Relaxed structures from a DFT study of a Si vacancy near the interface of HfSiO4 on Si(001)

They can include metastable forms and reference structures, such as a clean host or a free molecule. Learned potentials proposed many of the starting structures, and made any amorphous part.

A periodic cell (H4Hf19O88Si122, charge -2), relaxed in r2SCAN:
233
Lattice="10.8885 0 0 0 10.8885 0 -1.2979 0.0441 32.6726" pbc="T T T"
O 1.248 3.903 0.1
O 3.62 6.789 0.088
O 9.289 1.399 0.166
Si 0.29 5.189 0.489
Si 4.855 5.745 0.456
Si 5.656 10.216 0.464
Si 10.389 0.313 0.723
Si 8.146 2.471 0.659
Si 2.576 7.899 0.742
Si 7.465 8.62 0.656
Si 2.323 2.85 0.788
Si 6.52 1.208 1.793
Si 9.367 4.147 1.771
Si 6.486 6.838 1.825
Si 3.888 4.121 1.938
Si 3.875 9.498 1.878
Si 9.227 9.536 1.919
Si 1.087 1.371 2.083
Si 1.14 6.698 2.088
Si 7.928 5.455 3.133
Si 5.236 2.654 3.193
Si 10.624 2.806 3.33
Si 5.157 8.119 3.313
Si 10.597 8.139 3.267
Si 2.513 10.845 3.281
Si 7.894 10.884 3.317
Si 2.544 5.4 3.419
Si 3.86 1.348 4.63
Si 9.27 1.385 4.65
Si 6.61 4.047 4.552
Si 9.236 6.778 4.618
Si 1.126 9.479 4.627
Si 1.127 4.063 4.726
Si 3.861 6.795 4.739
Si 6.538 9.499 4.66
Si 2.49 2.672 6.034
Si 7.931 2.729 6.015
Si 5.255 5.395 5.989
Si 10.625 5.442 6.018
Si 7.903 8.137 6.009
Si -0.227 10.882 5.974
Si 5.206 10.879 6.027
Si 2.464 8.143 6.058
Si 9.296 9.508 7.336
Si 1.121 1.321 7.401
Si 6.596 1.35 7.387
Si 3.871 4.055 7.356
Si 9.298 4.065 7.406
Si 1.102 6.762 7.407
Si 6.571 6.766 7.393
Si 3.827 9.53 7.398
Si 5.223 2.714 8.723
Si 5.194 8.144 8.738
Si -0.255 8.152 8.721
Si 7.991 10.875 8.748
Si -0.228 2.692 8.783
Si 2.48 5.367 8.751
Si 7.936 5.421 8.768
Si 2.475 10.872 8.786
Si 3.867 1.392 10.094
Si 6.574 4.052 10.123
Si 3.811 6.776 10.089
Si 9.298 6.792 10.111
Si 1.074 9.492 10.109
Si 6.594 9.514 10.076
Si 9.368 1.297 10.192
Si 1.181 3.972 10.194
Si -0.204 5.425 11.447
Si 5.178 5.437 11.445
Si 5.215 10.887 11.407
Si 7.919 2.656 11.483
Si 2.46 8.155 11.451
Si 7.929 8.166 11.465
Si 2.504 2.543 11.635
Si -0.068 10.891 11.619
Si 3.61 9.791 12.701
Si 9.369 3.991 12.755
Si 3.851 4.091 12.844
Si 6.481 6.853 12.788
Si 9.275 9.55 12.819
Si 6.494 1.348 12.884
Si 1.078 6.826 12.862
Si 1.749 0.746 13.28
Si -0.004 2.509 13.96
Si 7.887 5.388 14.066
Si 5.04 8.38 14.097
Si 2.47 5.466 14.2
Si -0.288 8.229 14.234
Si 7.881 10.87 14.227
Si 5.132 2.734 14.289
Si 1.192 9.864 15.158
Si 3.448 1.374 15.297
Si 9.328 1.472 15.346
Si 1.029 4.041 15.409
Si 9.067 6.87 15.442
Si 3.791 6.95 15.512
Si 6.568 4.115 15.58
Si 6.445 9.564 15.652
Si -0.087 0.234 16.648
Si -0.536 5.312 16.553
Si 5.563 5.947 16.672
Si 2.631 8.68 16.668
Si 4.764 10.896 16.706
Si 8.317 3.016 16.785
Si 7.259 7.609 16.844
Si 2.042 2.504 16.872
O 9.35 4.219 17.269
O 0.913 1.344 17.476
O 3.767 9.723 17.491
O 0.316 6.156 17.659
H 10.121 10.298 17.677
O 5.222 0.921 18.018
O 8.14 2.103 18.108
H 5.204 5.597 18.069
O 1.944 8.347 18.155
O 2.41 3.053 18.371
O 7.573 7.591 18.476
Hf 0.538 7.229 19.219
Si 4.719 1.053 19.541
O 3.091 0.681 19.61
Hf 3.129 9.454 19.712
O -0.364 0.509 19.84
O 9.868 8.611 19.75
Hf 8.796 1.792 19.931
Hf 1.46 2.124 19.87
O 9.761 5.941 19.974
O 4.091 7.777 19.977
O -0.178 3.301 20.101
O 5.033 2.483 20.209
O 4.266 5.083 20.212
O 7.487 0.436 20.28
O 1.891 6.322 20.252
Hf 8.204 7.342 20.307
O 1.237 9.28 20.299
O 5.172 10.583 20.389
O 8.273 3.7 20.467
Si -0.265 9.891 20.476
Si 9.678 4.444 20.684
Si 3.462 6.427 20.652
Si 4.159 3.654 20.964
O 2.629 3.187 21.055
O 7.553 9.03 21.234
Si 6.574 10.406 21.377
O 6.998 6.277 21.629
O 1.333 0.991 21.876
O 3.135 9.794 22.014
O -0.662 9.936 22.045
O 9.28 1.71 22.12
O 3.578 6.65 22.233
O 9.954 4.786 22.259
O 9.241 7.404 22.348
O 4.835 3.93 22.459
O 6.861 0.58 22.624
O 5.687 9.279 22.558
Si 2.623 0.322 22.667
O 3.8 1.373 22.909
Si 7.952 1.682 23.113
Hf 7.287 8.046 23.145
Si 9.616 6.068 23.199
Hf -0.222 0.435 23.275
Hf 6.488 5.098 23.268
Hf 4.061 8.254 23.259
O 7.201 3.095 23.369
O 5.682 6.995 23.851
O 8.203 5.882 24.018
O 2.029 8.001 23.996
Hf 4.617 2.682 24.141
O 1.82 10.911 24.068
O -0.015 6.209 24.19
O 8.838 1.003 24.347
O 7.801 9.135 24.656
Si 1.302 6.829 24.87
O -0.264 10.045 24.931
O 5.675 1.289 25.011
O 5.614 4.422 25.162
O 2.399 5.672 25.202
O 3.929 9.209 25.161
O 3.057 3.137 25.29
Hf 1.711 9.453 25.678
Hf 8.833 10.323 25.769
Si 2.541 4.388 26.182
O 0.94 7.7 26.189
Si 5.895 1.091 26.574
Si 4.5 9.259 26.685
O 7.43 0.669 26.93
O 1.089 4.24 26.926
O -1.063 1.172 26.957
O 5.634 8.155 27.053
O 5.044 10.722 27.072
Hf 5.713 4.421 27.178
O 1.213 10.645 27.186
O 5.614 2.492 27.297
O 3.594 4.615 27.431
O 8.988 9.183 27.396
O 3.153 9.09 27.547
O 7.635 4.695 27.726
Si 0.207 0.763 27.816
O 1.13 1.995 28.412
O 5.205 6.124 28.642
Si 5.806 7.636 28.606
Hf 8.411 1.069 28.677
Hf 0.612 4.078 28.773
O 9.58 3.188 28.884
Si 8.489 8.873 28.893
Si 8.653 4.578 28.977
O 7.395 7.662 28.964
O 3.542 0.827 29.078
O -0.916 5.591 29.054
O -0.579 0.266 29.18
O 7.851 10.24 29.475
Si 2.311 1.676 29.59
O 5.253 3.781 29.578
O 1.628 5.697 29.642
O 4.927 8.546 29.591
Hf 3.699 5.024 29.707
Hf 3.365 9.754 29.677
O 7.185 2.055 29.784
O -1.077 8.477 29.818
O 2.416 3.292 29.893
O 1.631 8.757 29.938
O 7.733 4.534 30.323
Si 6.564 3.377 30.444
Hf 0.187 6.987 30.416
O 1.577 0.654 30.623
Hf 0.205 10.074 30.75
O 3.99 5.368 31.596
O 3.873 10.233 31.579
O -0.914 6.048 31.738
O 6.161 3.162 31.984
H 6.595 8.258 31.959
O 0.424 8.39 32.068
O -1.02 10.756 32.066
H 1.731 2.196 32.365

A periodic cell (H4Hf19O88Si122, charge -1, net moment 1 μB), relaxed in r2SCAN:
233
Lattice="10.8885 0 0 0 10.8885 0 -1.2979 0.0441 32.6726" pbc="T T T"
O 1.173 3.946 0.107
O 3.563 6.827 0.09
O 9.231 1.436 0.167
Si 0.225 5.24 0.485
Si 4.798 5.783 0.456
Si 5.596 10.253 0.467
Si 10.337 0.353 0.712
Si 8.086 2.508 0.653
Si 2.522 7.941 0.741
Si 7.403 8.66 0.666
Si 2.248 2.894 0.794
Si 6.454 1.253 1.79
Si 9.296 4.195 1.767
Si 6.415 6.883 1.835
Si 3.818 4.166 1.938
Si 3.811 9.542 1.884
Si 9.166 9.585 1.916
Si 1.007 1.423 2.093
Si 1.077 6.747 2.087
Si 7.855 5.498 3.135
Si 5.164 2.698 3.189
Si 2.437 0.006 3.277
Si 7.826 0.041 3.315
Si 10.538 2.858 3.341
Si 5.088 8.165 3.326
Si 10.531 8.187 3.265
Si 2.475 5.448 3.422
Si 3.777 1.4 4.624
Si 6.527 4.098 4.553
Si 9.162 6.831 4.612
Si 1.048 9.537 4.626
Si 9.176 1.438 4.665
Si 1.048 4.121 4.729
Si 6.469 9.551 4.666
Si 3.785 6.843 4.753
Si 5.114 0.042 6.018
Si 10.579 0.048 5.978
Si 2.41 2.726 6.033
Si 7.822 2.779 6.031
Si 5.179 5.439 6.003
Si 10.545 5.506 6.019
Si 7.835 8.185 6.014
Si 2.385 8.209 6.056
Si 9.214 9.568 7.346
Si 1.043 1.375 7.399
Si 6.445 1.415 7.401
Si 3.778 4.108 7.37
Si 9.211 4.123 7.39
Si 6.505 6.812 7.398
Si 1.012 6.853 7.404
Si 3.755 9.582 7.406
Si 7.85 0.041 8.707
Si 2.4 5.468 8.723
Si 5.125 8.191 8.739
Si 2.398 0.04 8.793
Si -0.315 2.755 8.756
Si 5.072 2.759 8.796
Si 7.865 5.465 8.775
Si -0.33 8.231 8.759
Si 9.198 1.378 10.102
Si 1.067 4.112 10.126
Si 6.485 4.103 10.127
Si 3.748 6.83 10.095
Si 9.225 6.842 10.124
Si 1.031 9.574 10.15
Si 6.503 9.568 10.084
Si 3.685 1.43 10.21
Si 5.155 0.062 11.447
Si -0.325 0.071 11.508
Si 7.844 2.721 11.488
Si -0.275 5.483 11.477
Si 5.11 5.474 11.46
Si 2.4 8.185 11.481
Si 7.853 8.199 11.465
Si 2.281 2.772 11.655
Si 9.231 4.106 12.766
Si 6.45 6.869 12.804
Si 3.778 9.606 12.765
Si 9.211 9.562 12.825
Si 6.51 1.346 12.897
Si 3.801 4.135 12.89
Si 1.091 6.808 12.89
Si 0.734 1.504 13.101
Si 2.384 0.097 14.072
Si 7.859 5.45 14.07
Si -0.297 8.214 14.186
Si 5.164 8.314 14.189
Si 7.971 0.061 14.271
Si 5.168 2.747 14.256
Si 2.476 5.471 14.291
Si 9.764 1.619 14.831
Si 1.023 3.889 15.189
Si 9.158 6.832 15.446
Si 3.685 1.398 15.535
Si 1.2 9.551 15.472
Si 6.688 4.031 15.556
Si 3.932 6.855 15.573
Si 6.59 9.536 15.691
Si -0.064 0.317 16.513
Si -0.353 5.265 16.471
Si 8.617 2.952 16.576
Si 5.72 5.837 16.722
Si 2.033 2.546 16.845
Si 2.819 8.5 16.833
Si 4.941 10.803 16.824
Si 7.376 7.554 16.867
O 9.471 4.218 17.183
O 0.931 1.351 17.404
H 9.851 10.568 17.43
O 0.446 6.124 17.614
O 3.901 9.646 17.56
O 8.496 1.933 17.831
O 5.401 0.856 18.1
H 5.341 5.535 18.125
O 2.417 3.052 18.349
O 2.154 8.172 18.3
O 7.635 7.567 18.495
Hf 0.621 7.122 19.248
O 3.172 0.649 19.59
Si 4.799 1.013 19.584
O 9.958 8.532 19.716
O -0.291 0.419 19.769
Hf 8.878 1.695 19.79
Hf 3.226 9.408 19.84
Hf 1.532 2.087 19.871
O 9.817 5.865 19.935
O -0.109 3.238 20.076
O 4.173 7.731 20.14
O 7.534 0.389 20.202
O 5.106 2.448 20.234
O 8.329 3.594 20.291
O 4.335 5.046 20.258
O 1.948 6.242 20.338
Hf 8.273 7.289 20.324
O 1.31 9.22 20.314
O 5.222 10.539 20.434
Si -0.197 9.82 20.452
Si 9.704 4.358 20.626
Si 3.516 6.363 20.754
Si 4.227 3.609 20.993
O 2.694 3.145 21.052
O 7.629 8.997 21.229
Si 6.653 10.371 21.369
O 7.058 6.22 21.625
O 1.385 0.941 21.842
O 9.35 1.65 22.009
O 3.195 9.771 22.035
O -0.618 9.886 22.012
O 9.908 4.704 22.212
O 3.62 6.552 22.34
O 9.31 7.35 22.309
O 4.884 3.88 22.494
O 6.927 0.591 22.569
O 5.764 9.246 22.568
Si 2.662 0.299 22.676
O 3.818 1.365 22.915
Si 8.041 1.689 23.025
Hf -0.185 0.398 23.233
Si 9.662 6.005 23.16
Hf 7.36 8.012 23.155
O 7.369 3.135 23.28
Hf 6.557 5.048 23.285
Hf 4.14 8.21 23.286
O 5.757 6.979 23.871
O 8.265 5.885 24.02
O 2.073 8 23.98
O 0.069 6.135 24.1
O 1.841 10.898 24.062
Hf 4.545 2.698 24.184
O 8.905 1.015 24.278
O 7.85 9.151 24.629
Si 1.333 6.818 24.827
O -0.245 10.04 24.911
O 5.684 1.336 24.986
O 3.958 9.2 25.147
O 5.63 4.385 25.154
O 2.437 5.681 25.211
O 2.993 3.129 25.332
Hf 1.714 9.439 25.671
Hf 8.858 10.356 25.748
O 0.918 7.685 26.134
Si 2.516 4.409 26.207
Si 5.899 1.111 26.55
Si 4.506 9.273 26.675
O 7.437 0.701 26.894
O -1.06 1.197 26.934
O 1.06 4.297 26.941
O 5.046 10.741 27.042
O 5.634 8.171 27.056
Hf 5.7 4.427 27.19
O 1.195 10.642 27.174
O 5.6 2.499 27.293
O 3.582 4.627 27.444
O 8.977 9.21 27.375
O 3.148 9.107 27.523
O 7.616 4.712 27.735
Si 0.205 0.782 27.797
O 1.128 2.018 28.389
Si 5.795 7.658 28.611
Hf 8.402 1.103 28.655
O 5.188 6.148 28.65
Hf 0.593 4.102 28.785
O 9.563 3.209 28.885
Si 8.475 8.905 28.872
Si 8.635 4.599 28.988
O 7.385 7.691 28.965
O 3.523 0.84 29.073
O -0.936 5.613 29.069
O -0.591 0.3 29.163
O 7.837 10.275 29.448
Si 2.296 1.699 29.581
O 5.236 3.805 29.563
O 4.91 8.573 29.587
Hf 3.679 5.05 29.71
O 1.606 5.724 29.653
Hf 3.342 9.772 29.671
O 7.169 2.076 29.772
O -1.093 8.513 29.804
O 2.399 3.313 29.892
O 1.602 8.788 29.935
O 7.713 4.55 30.332
Si 6.542 3.394 30.434
Hf 0.16 7.021 30.414
O 1.55 0.691 30.62
Hf 0.175 10.115 30.744
O 3.951 5.399 31.605
O 3.825 10.253 31.581
O -0.961 6.103 31.742
O 6.112 3.184 31.969
H 6.529 8.293 31.97
O 0.383 8.437 32.066
O -1.056 10.805 32.062
H 1.648 2.229 32.373

A periodic cell (H4Hf19O88Si122, charge -1, net moment 1 μB), relaxed in r2SCAN:
233
Lattice="10.8885 0 0 0 10.8885 0 -1.2979 0.0441 32.6726" pbc="T T T"
O 1.177 3.962 0.1
O 3.564 6.838 0.082
O 9.228 1.45 0.163
Si 0.224 5.252 0.483
Si 4.798 5.794 0.455
Si 5.596 10.266 0.466
Si 10.333 0.37 0.714
Si 8.084 2.521 0.651
Si 2.524 7.95 0.741
Si 7.405 8.676 0.664
Si 2.248 2.911 0.793
Si 6.451 1.268 1.787
Si 9.295 4.209 1.762
Si 6.416 6.899 1.831
Si 3.816 4.183 1.94
Si 3.811 9.557 1.88
Si 9.164 9.602 1.919
Si 1.004 1.444 2.092
Si 1.075 6.761 2.085
Si 7.859 5.515 3.129
Si 5.164 2.715 3.187
Si 2.437 0.025 3.269
Si 7.823 0.06 3.316
Si 10.537 2.881 3.342
Si 5.09 8.182 3.323
Si 10.532 8.204 3.262
Si 2.474 5.467 3.423
Si 6.533 4.114 4.545
Si 3.774 1.418 4.619
Si 9.164 6.847 4.607
Si 1.049 9.559 4.618
Si 9.174 1.46 4.662
Si 1.046 4.146 4.734
Si 3.784 6.865 4.75
Si 6.466 9.571 4.668
Si 5.106 0.063 6.019
Si 10.582 0.072 5.968
Si 2.408 2.744 6.028
Si 7.821 2.8 6.032
Si 5.184 5.456 5.988
Si 10.549 5.539 6.029
Si 7.84 8.204 6.005
Si 2.388 8.239 6.052
Si 9.222 9.589 7.331
Si 1.042 1.395 7.398
Si 6.442 1.431 7.401
Si 3.787 4.122 7.354
Si 9.217 4.14 7.389
Si 6.502 6.833 7.381
Si 1.018 6.9 7.413
Si 3.744 9.612 7.416
Si 7.858 0.051 8.689
Si 2.417 5.492 8.694
Si 5.125 8.213 8.727
Si 2.382 0.069 8.814
Si -0.313 2.769 8.76
Si 5.056 2.766 8.797
Si 7.863 5.492 8.755
Si -0.308 8.306 8.777
Si 9.206 1.367 10.097
Si 1.102 4.133 10.096
Si 6.472 4.126 10.097
Si 3.744 6.858 10.08
Si 9.222 6.898 10.076
Si 6.506 9.587 10.067
Si 3.651 1.462 10.239
Si 0.998 9.685 10.234
Si 5.151 0.072 11.424
Si 7.829 2.729 11.421
Si -0.27 5.531 11.377
Si 5.125 5.503 11.438
Si 2.394 8.214 11.463
Si 7.867 8.227 11.451
Si -0.298 0.251 11.669
Si 2.247 2.802 11.715
Si 9.392 3.99 12.629
Si 3.848 9.549 12.746
Si 3.824 4.153 12.85
Si 1.079 6.813 12.845
Si 6.557 6.789 12.779
Si 9.228 9.592 12.804
Si 6.503 1.361 12.866
Si 0.186 2.363 13.331
Si 2.45 0.049 14.004
Si 7.977 5.316 14.032
Si 5.165 2.754 14.232
Si 2.48 5.478 14.238
Si -0.314 8.194 14.155
Si 5.217 8.221 14.161
Si 7.893 10.891 14.242
Si 9.566 1.475 15.04
Si 1.04 3.869 15.185
Si 9.155 6.796 15.423
Si 1.189 9.557 15.39
Si 3.689 1.372 15.489
Si 6.681 4.016 15.545
Si 3.907 6.842 15.562
Si 6.562 9.492 15.689
Si -0.407 5.211 16.473
Si -0.09 0.21 16.558
Si 8.519 2.905 16.648
Si 5.697 5.822 16.695
Si 2.022 2.452 16.826
Si 2.776 8.509 16.792
Si 4.92 10.781 16.811
Si 7.368 7.517 16.856
O 9.434 4.167 17.198
O 0.928 1.271 17.391
O 3.86 9.64 17.537
H 9.938 10.392 17.537
O 0.459 6.018 17.604
O 8.389 1.926 17.932
O 5.383 0.821 18.095
H 5.344 5.48 18.096
O 2.381 3.013 18.312
O 2.091 8.178 18.253
O 7.651 7.517 18.48
Hf 0.607 7.079 19.211
O 3.165 0.634 19.588
Si 4.795 0.989 19.583
O 9.958 8.503 19.718
O -0.298 0.4 19.787
Hf 8.863 1.674 19.846
Hf 3.207 9.394 19.825
Hf 1.523 2.067 19.875
O 9.814 5.84 19.937
O -0.116 3.217 20.09
O 4.159 7.711 20.067
O 7.52 0.361 20.233
O 5.103 2.429 20.226
O 4.337 5.029 20.242
O 8.322 3.581 20.341
O 1.947 6.223 20.296
Hf 8.268 7.265 20.326
O 1.307 9.2 20.318
O 5.21 10.518 20.439
Si -0.201 9.793 20.457
Si 9.703 4.341 20.645
Si 3.516 6.354 20.713
O 2.693 3.133 21.032
Si 4.229 3.595 20.984
O 7.615 8.968 21.231
Si 6.637 10.344 21.386
O 7.055 6.197 21.627
O 1.38 0.926 21.845
O 9.341 1.629 22.04
O 3.191 9.752 22.031
O -0.621 9.863 22.017
O 9.923 4.693 22.227
O 3.614 6.568 22.295
O 9.302 7.331 22.311
O 4.877 3.867 22.487
O 6.917 0.56 22.593
O 5.754 9.225 22.572
Si 2.658 0.28 22.675
O 3.813 1.35 22.91
Si 8.028 1.659 23.053
Hf -0.19 0.371 23.245
Si 9.66 5.993 23.169
Hf 7.353 7.986 23.158
O 7.352 3.105 23.302
Hf 6.552 5.024 23.289
Hf 4.13 8.194 23.291
O 5.744 6.953 23.867
O 8.258 5.867 24.022
O 2.073 7.984 23.989
O 0.061 6.132 24.115
O 1.839 10.878 24.063
Hf 4.542 2.68 24.183
O 8.898 0.987 24.298
O 7.85 9.123 24.631
Si 1.331 6.805 24.839
O -0.247 10.017 24.919
O 5.668 1.314 24.994
O 3.959 9.195 25.149
O 5.621 4.368 25.153
O 2.436 5.665 25.206
O 2.99 3.113 25.33
Hf 1.718 9.427 25.684
Hf 8.854 10.326 25.758
O 0.925 7.671 26.148
Si 2.515 4.394 26.206
Si 5.896 1.096 26.557
Si 4.504 9.264 26.68
O 7.433 0.679 26.895
O -1.066 1.183 26.934
O 1.058 4.288 26.937
O 5.633 8.163 27.059
O 5.042 10.731 27.058
Hf 5.697 4.416 27.194
O 1.194 10.64 27.175
O 5.611 2.488 27.296
O 3.58 4.613 27.441
O 8.974 9.185 27.383
O 3.141 9.097 27.52
O 7.613 4.713 27.732
Si 0.201 0.777 27.799
O 1.12 2.015 28.391
O 5.18 6.142 28.649
Si 5.79 7.651 28.615
Hf 8.397 1.098 28.655
Hf 0.589 4.102 28.783
O 9.559 3.209 28.879
Si 8.47 8.895 28.882
Si 8.634 4.599 28.983
O 7.378 7.683 28.976
O 3.513 0.838 29.072
O -0.937 5.612 29.065
O -0.597 0.295 29.164
O 7.832 10.269 29.447
Si 2.288 1.698 29.584
O 5.236 3.803 29.556
O 1.606 5.724 29.648
O 4.902 8.568 29.587
Hf 3.674 5.047 29.713
Hf 3.34 9.772 29.676
O 7.168 2.074 29.774
O -1.098 8.512 29.813
O 2.394 3.313 29.891
O 1.599 8.792 29.935
O 7.712 4.55 30.326
Si 6.54 3.394 30.431
Hf 0.162 7.025 30.416
O 1.543 0.696 30.626
Hf 0.17 10.118 30.752
O 3.948 5.402 31.604
O 3.825 10.26 31.578
O -0.966 6.113 31.738
O 6.107 3.192 31.966
H 6.533 8.311 31.968
O 0.381 8.444 32.066
O -1.06 10.815 32.065
H 1.653 2.244 32.376

A periodic cell (H4Hf19O88Si122), relaxed in r2SCAN:
233
Lattice="10.8885 0 0 0 10.8885 0 -1.2979 0.0441 32.6726" pbc="T T T"
O 1.201 3.928 0.126
O 3.592 6.82 0.108
O 9.253 1.429 0.184
Si 0.253 5.225 0.494
Si 4.823 5.773 0.466
Si 5.619 10.244 0.477
Si 10.358 0.348 0.732
Si 8.107 2.503 0.66
Si 2.545 7.931 0.749
Si 7.429 8.65 0.674
Si 2.279 2.878 0.808
Si 6.479 1.243 1.797
Si 9.322 4.186 1.774
Si 6.444 6.872 1.844
Si 3.836 9.531 1.893
Si 9.189 9.574 1.931
Si 3.846 4.155 1.951
Si 1.036 1.412 2.114
Si 1.102 6.735 2.095
Si 7.886 5.489 3.145
Si 5.193 2.685 3.199
Si 7.85 0.034 3.324
Si 5.115 8.155 3.333
Si 10.558 8.173 3.274
Si 2.466 10.874 3.293
Si 10.57 2.86 3.35
Si 2.501 5.438 3.43
Si 3.801 1.391 4.631
Si 6.565 4.08 4.559
Si 9.193 6.82 4.626
Si 1.084 9.504 4.643
Si 9.22 1.424 4.66
Si 1.071 4.128 4.75
Si 6.493 9.543 4.674
Si 3.815 6.829 4.757
Si 5.132 0.029 6.026
Si 10.621 0.031 5.973
Si 2.429 2.717 6.034
Si 7.881 2.767 6.027
Si 5.208 5.422 5.997
Si 7.865 8.178 6.016
Si 10.579 5.52 6.058
Si 2.416 8.168 6.087
Si 9.268 9.55 7.338
Si 1.072 1.359 7.403
Si 6.506 1.394 7.373
Si 3.799 4.096 7.36
Si 9.257 4.111 7.41
Si 6.529 6.801 7.384
Si 3.769 9.565 7.418
Si 1.05 6.837 7.492
Si 5.14 2.757 8.728
Si 5.141 8.164 8.73
Si 7.896 10.895 8.682
Si 2.42 0.036 8.811
Si -0.279 2.721 8.782
Si 2.426 5.378 8.799
Si 7.899 5.472 8.76
Si -0.278 8.294 8.825
Si 6.582 9.506 10.039
Si 3.833 1.387 10.13
Si 9.183 1.375 10.099
Si 6.47 4.134 10.078
Si 3.739 6.84 10.1
Si 9.286 6.829 10.101
Si 1.142 3.927 10.249
Si 1.019 9.72 10.284
Si 7.783 2.732 11.409
Si -0.228 5.438 11.425
Si 5.124 5.493 11.444
Si 5.256 10.891 11.371
Si 2.398 8.219 11.484
Si 7.907 8.169 11.454
Si -0.367 0.301 11.721
Si 2.533 2.498 11.769
Si 9.242 4.049 12.656
Si 3.858 9.607 12.705
Si 1.076 6.801 12.849
Si 6.506 6.825 12.794
Si 9.206 9.576 12.828
Si 6.494 1.352 12.862
Si 3.867 4.107 12.872
Si -0.257 2.364 13.569
Si 2.526 0.406 13.685
Si 7.911 5.398 14.081
Si 2.444 5.422 14.208
Si -0.28 8.229 14.157
Si 5.137 8.242 14.168
Si 7.806 10.828 14.243
Si 5.218 2.778 14.272
Si 1.252 9.786 15.129
Si 9.325 1.407 15.233
Si 0.974 3.821 15.165
Si 3.696 1.42 15.464
Si 9.156 6.844 15.45
Si 6.639 4.095 15.599
Si 3.812 6.856 15.554
Si 6.499 9.473 15.701
Si -0.077 0.179 16.526
Si -0.455 5.192 16.473
Si 5.616 5.888 16.72
Si 2.702 8.629 16.693
Si 1.994 2.44 16.813
Si 8.387 2.943 16.751
Si 4.888 10.799 16.797
Si 7.339 7.536 16.88
O 9.397 4.16 17.215
O 0.92 1.249 17.348
O 3.812 9.676 17.498
H 10.113 10.201 17.507
O 0.463 5.953 17.578
O 8.251 1.98 18.03
O 5.351 0.848 18.07
H 5.273 5.533 18.117
O 1.889 8.301 18.073
O 2.331 3.03 18.285
O 7.624 7.545 18.495
Hf 0.58 7.111 19.133
O 3.158 0.688 19.573
Si 4.793 1.032 19.573
O 9.946 8.533 19.707
O -0.323 0.433 19.778
Hf 8.845 1.706 19.91
Hf 1.517 2.118 19.905
O 9.802 5.875 19.922
O 4.115 7.75 19.893
Hf 3.194 9.466 19.85
O -0.126 3.255 20.102
O 5.101 2.474 20.207
O 4.339 5.069 20.207
O 1.945 6.271 20.189
O 7.498 0.391 20.261
Hf 8.262 7.296 20.343
O 1.3 9.235 20.287
O 8.314 3.624 20.381
Si -0.211 9.822 20.443
O 5.194 10.559 20.436
Si 3.512 6.412 20.613
Si 9.698 4.387 20.655
O 2.698 3.191 21.023
Si 4.238 3.648 20.974
O 7.603 8.998 21.245
Si 6.617 10.37 21.406
O 7.054 6.227 21.631
O 1.378 0.965 21.842
O 3.18 9.788 22.011
O -0.613 9.891 22.008
O 9.326 1.652 22.066
O 9.935 4.743 22.23
O 3.611 6.679 22.185
O 9.296 7.37 22.319
O 4.88 3.913 22.477
O 6.903 0.576 22.619
O 5.732 9.252 22.569
Si 2.656 0.317 22.674
O 3.817 1.381 22.896
Si 8.016 1.67 23.086
Si 9.661 6.036 23.18
Hf 7.341 8.009 23.165
Hf -0.192 0.382 23.26
O 7.334 3.115 23.328
Hf 6.556 5.043 23.3
Hf 4.124 8.215 23.303
O 5.719 6.968 23.858
O 8.253 5.905 24.025
O 2.083 7.99 23.994
O 0.054 6.169 24.134
O 1.84 10.898 24.057
Hf 4.563 2.7 24.18
O 8.899 0.993 24.316
O 7.838 9.14 24.638
Si 1.339 6.818 24.852
O -0.243 10.021 24.918
O 5.667 1.324 25.002
O 5.629 4.391 25.153
O 2.437 5.668 25.204
O 3.956 9.22 25.164
O 3.011 3.124 25.324
Hf 1.731 9.44 25.695
Hf 8.861 10.326 25.775
Si 2.527 4.397 26.208
O 0.946 7.685 26.164
Si 5.903 1.105 26.565
Si 4.509 9.278 26.694
O 7.439 0.679 26.9
O -1.061 1.178 26.945
O 1.07 4.283 26.938
O 5.637 8.173 27.065
O 5.046 10.744 27.069
Hf 5.71 4.429 27.201
O 1.199 10.646 27.18
O 5.628 2.501 27.3
O 3.59 4.616 27.444
O 8.985 9.18 27.392
O 3.148 9.107 27.535
O 7.624 4.72 27.739
Si 0.206 0.778 27.812
O 1.129 2.013 28.401
Si 5.796 7.653 28.621
Hf 8.403 1.095 28.665
O 5.188 6.143 28.652
Hf 0.601 4.099 28.785
O 9.57 3.208 28.882
Si 8.478 8.89 28.892
Si 8.645 4.599 28.99
O 7.385 7.68 28.981
O 3.529 0.837 29.084
O -0.925 5.612 29.072
O -0.589 0.293 29.177
O 7.841 10.265 29.455
Si 2.301 1.694 29.592
O 5.249 3.803 29.568
O 4.91 8.567 29.597
Hf 3.686 5.043 29.72
O 1.619 5.72 29.654
Hf 3.348 9.772 29.687
O 7.178 2.071 29.785
O -1.091 8.505 29.826
O 2.405 3.309 29.9
O 1.608 8.784 29.943
O 7.725 4.547 30.335
Si 6.554 3.392 30.442
Hf 0.173 7.014 30.418
O 1.558 0.682 30.629
Hf 0.183 10.106 30.756
O 3.967 5.387 31.614
O 3.84 10.249 31.595
O -0.934 6.083 31.75
O 6.131 3.182 31.98
H 6.558 8.283 31.98
O 0.403 8.425 32.077
O -1.033 10.795 32.087
H 1.68 2.211 32.39
